PBEsol predicts that a two-dimensional crystal of SnTe has an electron affinity (EA) of 3.39 eV.
HSE03 gives a sheet of Pb2SSe (remark: doubtful) an electron affinity (EA) of 2.83 eV.
PBE+SOC gives a two-dimensional crystal of MoTe₂ an electron affinity (EA) of 3.69 eV.
HSE06@PBE predicts that a two-dimensional crystal of NbBiS₂Se₂ (biaxially strained in plane by +1.5%) (remark: doubtful) has an electron affinity (EA) of 4.65 eV.
HSE06 gives a two-dimensional crystal of ordered GeS₀.₅Se₀.₅ (biaxially strained in plane by +0.5%) an electron affinity (EA) of 3.06 eV.
LDA gives a two-dimensional crystal of Sb₂S₃ an electron affinity (EA) of 5.16 eV.
HSE06@PBE predicts that a two-dimensional crystal of Sb₄S₃SeTe₂ (ΔL/L_0 = +2.4% along the in-plane direction orthogonal to a shortest lattice vector, other dimensions clamped) (remark: doubtful) has an electron affinity (EA) of 4.43 eV.
r²SCAN gives a sheet of SnPtS2Se2 (+1% uniaxial strain in its plane, at right angles to a shortest lattice vector) (remark: doubtful) an electron affinity (EA) of 4.62 eV.